| formula | symmetry | case | method | result |
|---|---|---|---|---|
| ScGaAl2N4 | Pm | +0.8% (001) biaxial strain | PET-MAD-S 1.6 (machine-learned potential) | total energy per atom referenced to zero strain 1.482 meV atom⁻¹; average in-plane normal stress (+ tensile, − compressive) 2.542 GPa |
| FeSi-type manganese monosilicide | - | under biaxial strain of -1.5% in the (001) plane, other dimensions fixed | PET-OMat-S (machine-learned potential) | total energy per atom referenced to zero strain 6.606 meV atom⁻¹; average in-plane normal stress (+ tensile, − compressive) -6.399 GPa |
| wurtzite cadmium selenide | P6_3mc | uniaxial strain ε = +1% along [0001] | DFT-PBE | total energy per atom referenced to zero strain 0.500 meV atom⁻¹; uniaxial stress (+ tensile, − compressive) 0.555 GPa |
| SnGe7 | P3m1 | +1.5% (0001) biaxial strain | SevenNet-0 (machine-learned potential) | total energy per atom referenced to zero strain 1.786 meV atom⁻¹; average in-plane normal stress (+ tensile, − compressive) 0.793 GPa |
| Mn2O3 (manganese(III) oxide) | Ia-3 | under uniaxial strain of +1.5% in the [001] direction, other dimensions fixed | MACE-MPA-0 (machine-learned potential) | total energy per atom referenced to zero strain 1.387 meV atom⁻¹; uniaxial stress (+ tensile, − compressive) 2.686 GPa |
| TaNbO5 | Pmn2_1 | +3% (001) biaxial strain | SevenNet-0 (machine-learned potential) | total energy per atom referenced to zero strain 16.49 meV atom⁻¹; average in-plane normal stress (+ tensile, − compressive) 5.674 GPa |
| Sb4GaVO10 | Cm | under biaxial strain of -2.4% in the (001) plane, other dimensions fixed | PET-OMat-S (machine-learned potential) | total energy per atom referenced to zero strain 6.415 meV atom⁻¹; average in-plane normal stress (+ tensile, − compressive) -3.004 GPa |
| NbNi9Al2 | P4/mmm | uniaxial strain ε = +1.5% along [100] | optB88-vdW | total energy per atom referenced to zero strain 1.320 meV atom⁻¹; uniaxial stress (+ tensile, − compressive) 2.256 GPa |